First-principles data

WC [P-6m2], Sc migration by the vacancy mechanism, on W's site, paired with a vacancy of W / DFT-r2SCAN (remark: not checked against measurements; may not be converged with the cell's size) / impurity–vacancy binding energy (positive if attractive) 0.75 eV
bare bixbyite Y2O3(111), O atom (in CHO2; bonded to C, and to 2 Y of the surface) of reacted HCOOH (split into CHO2 (on Y) and H (on O)), coverage 0.52 per nm² / r2SCAN ΔSCF on r2SCAN+rVV10 geometries (remark: its lab check passed, but had no case like this; other products may be lower) / O 1s BE (vs. E_vac of the adsorbate-free surface, one-point calibration to experiment) 537.06 eV / EB(O 1s) − EB(substrate O 1s) 3.25 eV / initial-state contribution to the O 1s core-level shift relative to the substrate peak 1.93 eV / final-state relaxation term in BE(O 1s) − BE(substrate O 1s) 1.32 eV
the reaction CH3C(O)O* → CH3CO* + O* on Pt(111) / harmonic transition-state theory on r2SCAN+rVV10//rev-vdW-DF2 (remark: the same calculation in rev-vdW-DF2 missed its lab check on barriers) / log10 of the forward rate constant in s⁻¹ at 200 °C -3.2 / log10 of the forward rate constant in s⁻¹ at 300 °C -0.5 / log10 of the forward rate constant in s⁻¹ at 400 °C 1.3 / 300 °C reverse rate constant per site at unit coverages, log10(k/s⁻¹) 4.0
CH2CHCH* on Si-precovered Ni-terminated δ-Ni2Si(100) (cell axes ordered b < a < c, 15.3 Si per nm²), A = 1.05 nm² / rev-vdW-DF2 (remark: the surface itself rearranges) / net Bader charge of the adsorbate -2.36 e / work function change upon adsorption, ΔΦ -0.43 eV / largest harmonic frequency of the adsorbed species 2984 cm-1
amorphous Ga-Zn-O with Ga:Zn = 5:1, Ga atom (with a share of the trapped electrons; neighbours O at 1.85, 1.98 and 1.98 Å; nearest metal Ga at 2.53 Å; 1.54 Å from the defect) at an O vacancy with one H 2.0 Å away (charge -1; as H on metal; the missing O was bonded to 3 Ga; the metals nearest to the vacant site are Ga at 1.2 Å, Ga at 1.5 Å, Ga at 2.9 Å, Ga at 3.3 Å and Ga at 3.5 Å) / LAK ΔSCF on r2SCAN geometries (remark: not checked against measurements; a learned potential made the glass; metals trap two of the electrons; includes a lasting rearrangement of the glass; without the cell's charged background, about 0.2 eV higher per unit of positive charge) / Ga 2p XPS binding energy shift vs. the mean over Ga atoms in the defect-free film -0.29 eV
bare α-quartz SiO2(0001) surface closed by Si–O–Si bridges, adsorbed product of the step SiMe3(NMe2) → SiMe3* + NMe2*, coverage = 0.70/nm2 / r2SCAN on r2SCAN+rVV10 geometries (remark: the product may have lower forms) / vacuum level (VL) shift due to the adsorbate, referenced to the adsorbate-free surface -0.57 eV
AlNi [Pm-3m], suspended (110)-oriented film, 5.06 nm in thickness,, 25 atomic layers thick, [001] transport direction, T = 300 K / RPBE on rescaled r2SCAN geometries (remark: not checked against measurements) / width-normalized ballistic conductance at ΔEF = -0.2 eV 60.9 G₀/nm / width-normalized ballistic conductance at ΔEF = -0.1 eV 60.5 G₀/nm / width-normalized ballistic conductance at ΔEF = +0.1 eV 57.7 G₀/nm / width-normalized ballistic conductance at ΔEF = +0.2 eV 56.0 G₀/nm
aminated monoclinic HfO2(001), with 3.8 bridging NH2 and 3.8 bridging OH per nm², then modified (NH2 replaced by Br: 2.8 per nm²), recoil ejection of Br from the surface, Br atom 0.15 Å below the topmost atom, with 2 Br-Hf bonds to the surface, recoil along the outward surface normal, 1.06 nm² cell, 0 K / HSE06 on r2SCAN geometries (remark: not checked against measurements) / neutral Br removal energy at frozen geometry 4.79 eV
bare TiN (100) substrate, surface Ti atom (bonded to 5 N, and to O of the adsorbate; level with the adsorbate-free surface's top heavy atom) beside the adsorbed product of the step CoCp(CO)2 → Co(C5H5)(CO)* + CO*, coverage = 0.86/nm2 / RPBE ΔSCF on r2SCAN+rVV10 geometries (remark: its lab check passed, but had no case like this; the product may have lower forms) / EB(Ti 2p3/2) − EB(substrate Ti 2p3/2) 0.26 eV
O-covered Ir(111) (0.25 ML, fcc sites, 2×2), Sn atom (in ClSn; bonded to Cl, and to 3 Ir of the surface) of reacted SnCl4 (split into ClSn (on Ir) and 3 × Cl (on Ir)), coverage = 0.98/nm2 / RPBE ΔSCF on r2SCAN+rVV10 geometries (remark: not checked against measurements; other products may be lower) / work-function-corrected Sn 3d5/2 binding energy shift vs. Sn with 4 bonded Cl neighbours in SnCl4 vapour (Φ of the adsorbate-free surface added) -3.65 eV
intermediate of the gas-phase ligand exchange MoCp2Cl2 + AlH3 → MoHCpCl2 + AlH2Cp, singlet state, old and new bonds both present / r2SCAN-D4//ωB97X-D3(BJ) (remark: not checked against measurements) / ΔH(298 K) relative to separated reactants -22.2 kJ/mol
wurtzite BeO [P63mc], vacancy of Be next to interstitial H, charge -1, Cs symmetry, local vibrational mode: the 3rd highest of 3, a bend or wag of H across its bond to O / HSE06 at r2SCAN's lattice (remark: its lab check passed, but had no case like this; may lie within the host's longitudinal optical band) / ν_harm 1115 cm-1
dangling bond on Si bonded to two C and one O, near the interface between SiO2 and the underlying 3C-SiC(001), 0.8 Å into the 3C-SiC from interface 1, total charge +1, reaction: Si-H + H in a bond of the channel → bare Si + H2 / DFT-HSE06 (remark: one path at one site in one model; the bonds that change differ from those named; an end point may not be fully relaxed; this method missed its lab check) / energy difference between final and initial states, E_f − Ei 0.20 eV
bare anatase TiO2 (101) slab, reaction Ti* + 2 BBr3(g) → [2 B in Ti's place, with 2 Br adsorbed]* + TiBr4(g) at a top Ti atom (originally bonded to 5 O), cell area 1.55 nm² / RPBE//r2SCAN+rVV10 (remark: not checked against measurements) / conversion energy ΔE_conv -2.49 eV
a-SiC:H with 42 at.% H (modeled as Si40C44H60), reaction Si-CH3 + HBr → Si-Br + CH4 of one molecule with one Si-CH3 bond, search over bonds of this kind, lowest result / r2SCAN+rVV10 (remark: barely checked against measurements; the glass is a bond-switching model; probably about 0.2 eV too low, to judge by coupled cluster on molecules; a higher saddle may lie on the way) / ΔE‡ (relative to the separated gas molecule and glass) 0.75 eV
CH3CH2I(ads) → C2H5(ads) + I(ads) on MeCp-covered Ru(0001) (1.9 MeCp/nm²), A = 1.59 nm² / RPBE//rev-vdW-DF2 (remark: the clean surface's cell may differ in width; further bonds break past the saddle) / change in transition-state energy from the clean surface, with both energies relative to the gas 0.39 eV
amorphous SiO2 between Mo(110) electrodes with 1.8 more O per nm², O atom (bonded to 1 Si at 1.57 Å and 1 La at 2.24 Å with an angle of 120°; bonded to the added La; 3.5 Å into the amorphous SiO2 from the electrode's outer plane) at La on Si's site (3.9 Å into the amorphous SiO2 from the electrode's outer plane) in a stack / LAK ΔSCF on r2SCAN geometries (remark: atoms' shifts narrowly missed their lab check; one small model of the interface; the stack has a lower, rebuilt form; includes a wider rearrangement of the stack; atoms move off their sites; the shift's zero is unsure by a few tenths of an eV) / O 1s binding energy shift with respect to the average in defect-free amorphous SiO2 at 3–5.5 Å from the metal -2.78 eV
diamond cubic Si [Fd-3m], Bi on Si's site next to interstitial N, charge +1, spin 1/2, about Cs symmetry, nucleus: Si with 4 Si at 2.34 to 2.36 Å, 5.73 Å from the atom with the most spin, mean of 2 alike / DD-PBE0 on HSE06 geometries (remark: sensitive to the k-mesh) / net spin within the atom's Voronoi cell 0.010 electrons
amorphous In-Ga-O with In:Ga = 2:1, O atom (bonded to 3 In and 1 Ga; 2.08 Å from the defect) at an O vacancy holding two H (charge +2; as one H on metal and a hydroxyl; the missing O was bonded to 1 In and 2 Ga; nearest metals Ga at 2.0 Å, Ga at 2.1 Å, In at 2.4 Å, In at 3.0 Å and Ga at 3.7 Å) / DFT-r2SCAN (remark: such values missed their lab check; a learned potential made the glass) / NQCC C_Q for ¹⁷O -2.36 MHz / ηQ 0.10
ZrN [Fm-3m], in shear on (111) along [-1-12], other stresses relaxed / DFT-PBEsol / shear force per unit deformed area at 1.4% shear strain 2.45 GPa / shear force per unit deformed area at 3.5% shear strain 6.04 GPa / shear force per unit deformed area at 7% shear strain 12.0 GPa / shear force per unit deformed area at 10.5% shear strain 17.6 GPa / shear force per unit deformed area at 14% shear strain 22.1 GPa / shear force per unit deformed area at 17.5% shear strain 25.5 GPa
amorphous In-Ga-Zn-O (In:Ga:Zn = 2:3:1), Ga atom (with a share of the trapped electrons; neighbours O at 1.88, 1.91 and 1.96 Å; nearest metal In at 2.65 Å; 3.05 Å from the defect) at interstitial H (charge -1; as a hydroxyl; nearest metals Ga at 2.4 Å, Zn at 2.6 Å, In at 2.8 Å, Ga at 3.0 Å and Ga at 3.1 Å) / r2SCAN ΔSCF (remark: not checked against measurements; a learned potential made the glass; metals trap two of the electrons, and in HSE06 such forms are almost never as stable as charge +1; includes a lasting rearrangement of the glass; without the cell's charged background, about 0.2 eV higher per unit of positive charge) / Ga 2p XPS binding energy shift vs. the mean over Ga atoms in the defect-free film -0.30 eV
amorphous In-Ga-Zn-O (In:Ga:Zn = 2:1:3), Zn atom (bonded to 4 O; 2.34 Å from the defect) at interstitial H (charge +1; as a hydroxyl; nearest metals Zn at 2.3 Å, Ga at 2.5 Å, Ga at 2.6 Å, In at 2.6 Å and In at 2.9 Å) / HSE06 on r2SCAN geometries (remark: such values missed their lab check; a learned potential made the glass) / ⁶⁷Zn NQCC (C_Q) 21.8 MHz
amorphous In-Ga-Zn-O (In:Ga:Zn = 10:1:1), In atom (bonded to 5 O at 2.08 to 2.17 Å), melt-quench model no. 7, without defects / HSE06 on r2SCAN geometries (remark: such values missed their lab check, which had only other elements; a learned potential made the glass) / ¹¹⁵In NQCC (C_Q) 164 MHz
cubic diamond (C), Ni_C center, charge 0, spin 1, about C3v symmetry, nucleus: C with 4 C at 1.52 to 1.55 Å, 3.91 Å from the atom with the most spin, mean of 6 alike / r2SCAN on HSE06 geometries / net spin within the atom's Voronoi cell 0.027 electrons
(10-10) surface of GaN with one NH2 group on each outermost gallium atom and one hydrogen atom on each outermost nitrogen atom, reaction N-Ga(NMe2)2* + NH3 → N-Ga(NH2)(NMe2)* + HNMe2 (co-reactant's ligand exchange; following N-H* + Ga(NMe2)3 → N-Ga(NMe2)2* + HNMe2; the grafted Ga is bonded to one NH and one NH2 of the surface), simulation cell of area 0.99 nm² / rev-vdW-DF2//r2SCAN+rVV10 (remark: r2SCAN+rVV10 missed its lab check on barriers; a higher saddle may lie on the way) / E(TS) − E(adsorbed reactants) 0.76 eV / ΔETS (vs. separated reactants) 0.13 eV / transition-state energy relative to the adsorbed products 0.31 eV
amorphous In-Ga-Zn-O (In:Ga:Zn = 3:2:1), In atom (bonded to 5 O at 2.08 to 2.37 Å), melt-quench model no. 7, without defects / HSE06 on r2SCAN geometries (remark: such values missed their lab check, which had only other elements; a learned potential made the glass) / ¹¹⁵In NQCC (C_Q) 288 MHz
reaction Hf(NH2)Cp2Cl2* → Hf(HCl)Cp2(NH)Cl* on Hf/N-terminated HfN(100) / optB88-vdW//rev-vdW-DF2 (remark: this method puts whole depositions too far uphill; an adsorbate's ring lies on the surface, and has nearly left its metal) / ΔE_rxn (species adsorbed separately) 1.54 eV
the gas-phase dissociative ionization e⁻ + SeCl(NEt2) → SeCl + NEt2⁺ (rearranged) + 2 e⁻ / r2SCAN-D4//ωB97X-D3(BJ) (remark: not checked against measurements) / 0 K thermochemical threshold energy 7.43 eV
added rhodium atom in amorphous SiOₓ at x = 1.5, charge state +1, averaged over cells / HSE06 on r2SCAN geometries (remark: not checked against measurements; the glass is a bond-switching model; charge or spin leaves the guest in some cells; an electronic state is unsure; a lower path may be missing) / barrier to diffuse 10 Å from its lowest-energy site 3.38 eV
Sn–O cleavage reaction SnF3–OSi(OH)3 + HF + H3O⁺ in water (tin silicate cluster model), with 3 extra waters treated explicitly, 1 mol L⁻¹ preassembled etchant, metal first coordinates the incoming group / ωB97M-V/SMD//B3LYP-D4 (remark: this method missed its lab check; in ωB97M-V/SMD it lies below a neighboring minimum, so is no barrier from that side; includes the metal's uptake of water; the metal may hold too few waters; forms with a further bridge, which can be much lower, were left out) / free energy of the hydrogen-transfer transition state TS2 with respect to the isolated reactants at 25 °C -101.5 kJ/mol
In2O3 in the amorphous phase, In atom (bonded to 5 O; to 6 O without the defect; 2.17 Å from the defect) at an O vacancy holding one H (charge +1; as H on metal; the missing O was bonded to 3 In; nearest metals In at 2.1 Å, In at 2.2 Å, In at 2.3 Å, In at 3.1 Å and In at 3.2 Å) / DFT-r2SCAN (remark: not checked against measurements; a learned potential made the glass; without the cell's charged background, about 0.2 eV higher per unit of positive charge; with the core hole its sign may differ) / initial-state chemical shift of the In 1s binding energy from its mean in the defect-free film 0.67 eV / initial-state In 1s core-level shift (CLS) from the same atom's binding energy in the pristine structure 0.43 eV
ScF3(100) (6-fold coordinated site), reaction Sc* + 3 F* + 2 CO(g) → Sc vacancy + ScF3(CO)2(g) at a top Sc atom (originally bonded to 6 F), cell area 1.62 nm² / r2SCAN+rVV10 (remark: not checked against measurements; includes a rearrangement of the surface; the vacancy's form may be peculiar to r2SCAN+rVV10) / overall reaction energy per removed atom 3.44 eV